First-principles data

DFT-PBEsol gives the band of the O-H stretch of hydrogen-bonded OH bonded to Si (the higher in wavenumber of 2 such; one mode per cell) at the reacting site after the step O-H* + Mo(NMe2)4 → O-Mo(NMe2)3* + HNMe2 on α-cristobalite SiO2(101) with 4.9 single silanols per nm² (1.6 nm² cell) (remark: not checked against measurements; the product may have lower forms) an infrared intensity (per cell, field normal to the surface) of 15 km/mol.